{"formula": "hydrogenated amorphous silicon carbide (a-SiC:H, 42 at.% H, Si40C44H60 cell)", "case": "reaction Si-C + HBr → Si-Br + H-C of one molecule with one Si-C bond, one 1.92-Å bond chosen as typical, the Si under attack bonded to 4 C, the departing C to 2 H and 2 Si at 103°, 109° and 120° to that bond, molecule next to it, not yet reacted", "xc": "r2SCAN+rVV10", "remark": "the glass is a bond-switching model", "r(Si_attacked–C_leaving) [Å]": 1.96, "distance between the attacked Si and the Br of the molecule [Å]": 3.57, "separation between the incoming molecule's Br and the transferred H [Å]": 1.44, "C(leaving)–H(transferred) distance [Å]": 1.86}